non-crystalline In–Ga–Zn oxide with [In]:[Ga]:[Zn] = 5:1:3, O atom (bonded to 1 In and 2 Ga; 3.90 Å from the defect) at interstitial H (charge +1; as a hydroxyl; nearest metals Zn at 2.4 Å, In at 2.7 Å, Ga at 2.8 Å, In at 2.8 Å and Zn at 3.0 Å) / r2SCAN (remark: not checked against measurements; a learned potential made the glass; without the cell's charged background, about 0.2 eV higher per unit of positive charge; with the core hole its sign may differ) / O 1s XPS binding energy shift (initial-state approximation) referenced to the mean of all O sites in the defect-free film: 0.47 eV / initial-state ΔBE(O 1s) vs. the same atom without the defect: -0.06 eV
clean Co(0001), ordered monolayer of the amine C8H19N (R-NH2 → RNH2*, R = octyl), surface density 4.76 molecules per nm², 1 in each cell / rev-vdW-DF2 / number of gauche torsions along the tails, Ng: 0 per cell / ⟨N_bonds⟩ (molecule–surface): 1 per molecule / molecule–substrate bond length d(N–Co): 2.11 Å
amorphous TiO₂ with 4.1 OH per 100 Å² of surface, reaction C5H13O2Si* + H* → C3H8 + C2H6O2Si* at a full inhibitor layer of trimethoxy(propyl)silane (bound by Si(nPr)(OMe)3 + H* → SiC5H13O2* + CH4O; 2.0 per nm²), 1.46 nm² supercell / transition-state theory on r2SCAN+rVV10 (remark: this method missed its lab check on layers' densities and losses; a higher saddle may lie on the way; one patch of a glass that a learned potential made; other bonds change too; the loss may only thin the layer) / log10 of the net rate per site in s⁻¹ at 150 °C, ignoring competing reactions: -8.1 / log10 of the net rate per site in s⁻¹ at 250 °C, ignoring competing reactions: -4.0 / log10 of the net rate per site in s⁻¹ at 350 °C, ignoring competing reactions: -1.2 / log10 of the net rate per site in s⁻¹ at 450 °C, ignoring competing reactions: 0.8
porous OSG low-k dielectric (SiCOH) with Si:CH3 = 3:2 (represented by Si₂₇C₁₈O₄₅H₅₄), reaction Si-CH3 + H2O → Si-OH + CH4 of one molecule with one Si-CH3 bond, attack at the Si of one SiO3C1 unit, 1.84 Å bond taken as typical, leaving C attached to 3 H and 1 Si at 111°, 111° and 111° to this bond / r2SCAN on r2SCAN+rVV10 geometries (remark: not checked against measurements; the glass is a bond-switching model) / pre-reactive complex energy relative to the separated reactants (free molecule and empty glass): -0.32 eV
orthorhombic GeSe, Ga replacing Ge / r2SCAN+rVV10 / N_unpaired (q = +1): 0.0 / N_unpaired (q = 0): 1 / N_unpaired (q = -1): 0.0 / Ga local moment for q = 0 (PAW sphere): 0.23 μ_B
antipolar orthorhombic Pbca ZrO₂ with an yttrium cation fraction of 6.25% and a compensating oxygen-vacancy concentration of 1.56% of O sites, coherent with the (111) plane of the polar phase at +1% biaxial strain, in its own most stable orientation, one SQS supercell (Zr₃₀Y₂O₆₃) / HSE06 on r2SCAN+rVV10 geometries (remark: not checked against measurements) / film energy relative to the polar orthorhombic phase (Pca2_1) film: -0.5 meV per formula unit
gas-phase dissociative electron attachment e⁻ + SnMeEt → SnMe + C2H5⁻ / CCSD(T)//ωB97X-D3(BJ) (remark: not checked against measurements) / 0 K thermochemical threshold energy: 2.42 eV
monoclinic Hf₀.₅Zr₀.₅O₂ (P21/c), coherent with the (001) plane of the polar phase at +2% biaxial strain, in its own most stable orientation, one SQS supercell (Hf₁₆Zr₁₆O₆₄) / r2SCAN (remark: not checked against measurements) / film energy relative to the polar orthorhombic phase (Pca2_1) film: -87.9 meV per formula unit
NiYSi (Pnma), crystal structure from r2SCAN, cell edges b, a, c in order of increasing length / HSE06 + Boltzmann transport with a constant mean free path (remark: not checked against measurements) / three-axis-averaged transverse orbital Δρ/ρ(0) at Bℓ = 100 T nm (ℓ the mean free path): 2.2 % / three-axis-averaged transverse orbital Δρ/ρ(0) at Bℓ = 1000 T nm (ℓ the mean free path): 46 % / longitudinal Lorentz-force magnetoresistance Δρ/ρ0 (three-axis mean, B × mean free path = 100 T nm): 1.3 % / longitudinal Lorentz-force magnetoresistance Δρ/ρ0 (three-axis mean, B × mean free path = 1000 T nm): 23 %
an isolated pair of neutral Li and V atoms, lowest electronic state found, relative to the separate atoms / scalar-relativistic MP2 (remark: not checked against measurements) / interaction energy at a separation of 1.3 Å: 5.446 eV / interaction energy at a separation of 1.4 Å: 3.949 eV / interaction energy at a separation of 1.5 Å: 2.821 eV
Cu(acac) adsorbed on Al-terminated θ-CuAl2(001), acac: acetylacetonate / RPBE//rev-vdW-DF2 (remark: the same calculation in rev-vdW-DF2 missed its lab check; the surface itself rearranges) / formation energy relative to Cu(s), CH₄(g), H₂O(g) and H₂(g): 5.20 eV
non-crystalline In–Ga–Zn oxide with [In]:[Ga]:[Zn] = 4:1:1, O atom (bonded to 4 In; 2.71 Å from the defect) at an O vacancy (charge +2; the missing O was bonded to 3 In and 1 Ga; nearest metals In at 2.2 Å, In at 2.3 Å, In at 2.4 Å, Ga at 2.4 Å and In at 3.1 Å) / r2SCAN (remark: not checked against measurements; a learned potential made the glass; without the cell's charged background, about 0.2 eV higher per unit of positive charge; with the core hole its sign may differ) / O 1s XPS binding energy shift (initial-state approximation) referenced to the mean of all O sites in the defect-free film: 0.92 eV / initial-state ΔBE(O 1s) vs. the same atom without the defect: 0.81 eV
amorphous In-Ga oxide (In:Ga = 3:1), O atom (neighbours In at 2.06 Å (which has 4 O), In at 2.14 Å (5 O), In at 2.30 Å (6 O), In at 2.41 Å (6 O); 2.82 Å from the defect) at an O vacancy (charge +1; the missing O was bonded to 3 In; nearest metals In at 2.1 Å, In at 2.3 Å, In at 2.4 Å, In at 2.8 Å and Ga at 3.7 Å) / HSE06 on r2SCAN geometries (remark: a learned potential made the glass; it may ionize in a larger cell; this form is never the stable one in HSE06) / integrated s spin density within the atom's PAW sphere: 0.009 electrons / np↑ − np↓ within the atomic PAW sphere: 0.058 electrons
amorphous In-Ga oxide (In:Ga = 1:5), Ga atom (bonded to 4 O; 2.68 Å from the defect) at interstitial H (charge +1; as a hydroxyl; nearest metals Ga at 2.3 Å, Ga at 2.6 Å, Ga at 2.6 Å, Ga at 2.7 Å and Ga at 2.9 Å) / LAK on r2SCAN geometries (remark: such values missed their lab check; a learned potential made the glass) / quadrupole interaction constant C_Q of the ⁷¹Ga nucleus: 19.2 MHz
encounter complex for gas-phase conversion of Si(CH₃)₄ and AlCl₃ into SiCl(CH₃)₃ and Al(CH₃)Cl₂ by ligand exchange, singlet state / r2SCAN-D4//ωB97X-D3(BJ) (remark: not checked against measurements) / ΔH_298 with respect to the isolated reactants: -36.7 kJ mol⁻¹
system of two uncharged Zr atoms in free space, lowest state found, head-on (180° c.m. scattering), c.m. energies / scalar-relativistic LDA (remark: not checked against measurements) / distance of closest approach r0 at E = 1 eV: 1.703 Å / distance of closest approach r0 at E = 3 eV: 1.657 Å / distance of closest approach r0 at E = 10 eV: 1.545 Å / distance of closest approach r0 at E = 30 eV: 1.378 Å / distance of closest approach r0 at E = 100 eV: 1.139 Å / distance of closest approach r0 at E = 300 eV: 0.903 Å
the gas-phase reaction WCl5 + NH3 → WCl4(NH2) + HCl / CCSD(T)//PBE0-D3(BJ) (remark: not checked against measurements; spin-orbit coupling is treated only roughly; the barrier from the reactants' complex may be much higher) / enthalpy of activation, ΔH‡, at T = 298 K for a single step, with separated reactants as the zero of enthalpy: 15.2 kJ mol⁻¹
C on the Si site at the (011) twin boundary in MnP-type NiSi, GB solute coverage = 1.51 atoms nm⁻² / PBEsol (remark: not checked against measurements) / most-stable-site segregation energy, bulk NiSi same-site reference, negative when bound: -0.37 eV
amorphous indium-zinc oxide (1:3 In:Zn), O atom (neighbours Zn at 1.97 Å (which has 4 O), Zn at 2.03 Å (4 O), In at 2.19 Å (5 O), In at 2.39 Å (6 O); H at 2.18 Å; 2.18 Å from the defect) at interstitial H (charge 0; as H on metal; nearest metals Zn at 1.7 Å, Zn at 1.9 Å, In at 2.1 Å, In at 2.7 Å and Zn at 3.1 Å) / HSE06 on r2SCAN geometries (remark: a learned potential made the glass; the structure isn't a minimum in HSE06; this form is never the stable one in HSE06) / oxygen-17 isotropic hyperfine coupling (HFC): -43.8 MHz / principal ¹⁷O hyperfine coupling constant of smallest magnitude: -17.4 MHz / oxygen-17 principal hyperfine parameter A of intermediate magnitude: -17.5 MHz / largest-magnitude principal component of the oxygen-17 hyperfine interaction: -96.5 MHz
amorphous InGaZnO4 of low density (5.24 g/cm³), Zn atom (neighbours O at 1.97, 1.97 and 2.02 Å; H at 1.64 Å; nearest metal Zn at 3.10 Å; 1.64 Å from the defect) at interstitial H (charge -1; as H on metal; nearest metals Zn at 1.6 Å, In at 2.0 Å, Ga at 2.9 Å, Ga at 3.1 Å and In at 3.3 Å) / HSE06 ΔSCF on r2SCAN geometries (remark: not checked against measurements; a learned potential made the glass; usually not the lowest form at this charge; without the cell's charged background, about 0.2 eV higher per unit of positive charge) / Zn 2p binding energy relative to the average for zinc in the defect-free film: -0.24 eV
clean Pt(111), one impact of a neutral 6.8 eV Xe atom, θi = 30° from the normal, impact parameters b1 = 1.53 Å and b2 = 1.72 Å (both top-layer Pt), Ts = 0 K, depth = 0 at the topmost host atom, negative above / r2SCAN molecular dynamics (remark: one trajectory, not a mean) / depth coordinate of the projectile at time 1.3 fs: -4.23 Å / depth coordinate of the projectile at time 24 fs: -3.61 Å / depth coordinate of the projectile at time 44.4 fs: -3.04 Å / depth coordinate of the projectile at time 65.1 fs: -2.48 Å / depth coordinate of the projectile at time 87.5 fs: -1.95 Å / depth coordinate of the projectile at time 92.8 fs: -1.87 Å
ZrHfO₄ (Pc), complex formed by interstitial O and W replacing Hf, ordered alloy, lowest-energy configuration for each charge state / HSE06 (remark: not checked against measurements) / defect level E(+2/0) − Ev, hydrostatic strain with ΔV/V₀ = -1.5%: 1.915 eV / defect level E(+2/0) − Ev, hydrostatic strain with ΔV/V₀ = +1.5%: 1.869 eV / CTL (+2/0) referenced to the valence band edge, -2% in-plane biaxial strain on (001): 1.982 eV / CTL (+2/0) referenced to the valence band edge, +2% in-plane biaxial strain on (001): 1.789 eV / defect level E(+2/0) − Ev, uniaxially stressed along [100] to -1% strain: 1.888 eV / defect level E(+2/0) − Ev, uniaxially stressed along [100] to +1% strain: 1.880 eV
Si at a (112̄2)[11̄00] STGB in hcp Ru, replacing Ru, 1.06 solute atoms per nm² / r2SCAN + Landauer transport (remark: this method missed its lab check on pure metals' clean boundaries; may not be converged) / additional specific resistance due to the solute: 0.089 fΩ m² / RA product: 0.481 fΩ m² / electron reflection coefficient R (mean): 44.7 % / Landauer G/A: 0.9295 ×10¹⁵ S/m²
CH₃CHCH₂* ⟶ CH₃CHCH* + H* at the Al-terminated (110) facet of γ-phase TiAl / rev-vdW-DF2 / C-H separation at the saddle point for the dissociating bond: 1.55 Å / magnitude of the imaginary frequency at the transition state in the rigid-slab approximation: 975 cm^-1 / net QTAIM charge on the adsorbate in the transition state: -1.79 e / ZPE correction to Ea,fwd: -0.22 eV
polar orthorhombic (Pca21) HfO₂ with Ga on 18.8% of the cation sites and compensating vacancies on 4.69% of the O sites, σ = 0, Hf₂₆Ga₆O₆₁ SQS (one configuration), monodomain, direction 1 = longest axis, direction 3 = +P defined from the fluorite structure / HSE06 (remark: not checked against measurements) / C11: 258 GPa / C22: 348 GPa / C33: 326 GPa / C23: 109 GPa / C13: 64 GPa / C12: 109 GPa
amorphous SiO2 with 4.1 OH per nm², reaction [C4H10O2Si]H* + RuO4 → [C4H10O2Si]ORuO2(OH)* at a full inhibitor layer of butyltrihydroxysilane (bound by Si(nBu)(OH)3 + H* → SiC4H11O2* + H2O; 2.8 per nm²), less one molecule per cell,, 1.45 nm² cell / HSE06-D3(BJ)//r2SCAN+rVV10 (remark: not checked against measurements; one patch of a glass that a learned potential made; the slab has a lower form) / energy change of reaction from isolated reactants to adsorbed products: -2.24 eV
reaction Ir(MeCp)(cod)* + O* → Ir(cyclo[CCH2CH2CHCHCH2CH2CH])(MeCp)* + OH* on Ir(211), cod: 1,5-cyclooctadiene / rev-vdW-DF2 / C-H separation at the saddle point for the dissociating bond: 1.39 Å / H···O distance in the TS geometry (bond making): 1.36 Å / magnitude of the imaginary frequency at the transition state in the rigid-slab approximation: 1471 cm^-1 / net QTAIM charge on the adsorbate in the transition state: -0.84 e / ZPE correction to Ea,fwd: -0.17 eV
[Sb(NO₃)(OH)₂(H₂O)] in aqueous solution, seesaw, singlet, ligand bound by 1 O; ligand, in any protonation state: nitrate / ωB97M-V/SMD//B3LYP-D4 with 12 explicit outer waters / total IAO charge on the outer water molecules: 0.03 e
Si(OH)₃-N(SiH₃)₂ + NH₄⁺/HF₂⁻ reaction in water (Si–N cleavage, silicon nitride cluster model), associative mechanism, 3 additional explicit waters, preformed etchant complex at 1 mol/L / PBE0-D3(BJ)/SMD//B3LYP-D4 (remark: this method missed its lab check; the change with temperature is unreliable; ωB97M-V's Si-N barriers are far below those from measured etch rates) / log10 of the pseudo-first-order Eyring rate constant per bond in s⁻¹ at 80 °C and 1 mol/L preassociated etchant: 0.4
CH₂CH₂CH₂CH₂CH₂CH₂ ring adsorbed on Mo(321) / RPBE//rev-vdW-DF2 (remark: the same calculation in rev-vdW-DF2 missed its lab check) / adsorption energy E_ads (negative = bound): 0.27 eV / E_f (vs. CH₄(g), H₂(g)): 4.99 eV
non-crystalline In–Ga–Zn oxide with [In]:[Ga]:[Zn] = 1:3:2, Ga atom (bonded to 4 O; 3.95 Å from the defect) at interstitial H (charge +1; as a hydroxyl; nearest metals Ga at 2.4 Å, Zn at 2.5 Å, Ga at 2.9 Å, In at 3.0 Å and In at 3.0 Å) / HSE06 on r2SCAN geometries (remark: such values missed their lab check; a learned potential made the glass) / quadrupole interaction constant C_Q of the ⁷¹Ga nucleus: 18.8 MHz
SF₄ adsorbed on a bare CoSi₂(111) slab with a Si-Co-Si surface trilayer, not dissociated, surface concentration 0.91E14 cm-2 / r2SCAN+rVV10 (remark: at best metastable, as a reacted form is lower in r2SCAN+rVV10) / surface preparation energy (distortion to the adsorption geometry): 0.00 eV / adsorbate contribution to the deformation energy: 0.00 eV / interaction energy of the deformed adsorbate and surface: -0.29 eV / nonlocal dispersion contribution to the adsorption energy: -0.19 eV / change in vibrational zero-point energy (ZPE) due to adsorption: 0.00 eV / largest harmonic wavenumber of the adsorbed species: 837 cm^-1